Computed values

- tetragonal Mg2Pt5CuB2 [P4/mbm, No. 127]: DFT (r2SCAN) CIE L* 80, a* value -1, color parameter b* 7, CIELAB chroma 7